First-principles data

[PBEsol] clean a-InGaZnO4, band of the Ga-C stretch of CH3 bonded to Ga (one mode per cell) at the reacting site after the step AlMe2* → AlMe* + Me* (earlier: AlMe3 monomer dissociates at its bond to Me), 1.2 nm² cell (remark: not checked against measurements; one small patch, and a learned potential made the glass; the product may have lower forms; rough, from few k-points): infrared intensity (per cell, summed over both in-plane directions) = 50 km/mol
[rev-vdW-DF2] clean 2×1-reconstructed Si(001) surface, band of the wag of H bonded to Ge and Si (mixed with the torsion of GeH2 bonded to Ge; one mode per cell) at the reacting site after the step Ge2H6(g) → Ge2H5* + H* (at neighbouring atoms of two dimers in one row (bare Si and bare Ge)), 2.4 nm² cell (remark: not checked against measurements; the product may have lower forms): infrared intensity (per cell, field normal to the surface) = 0.1 km/mol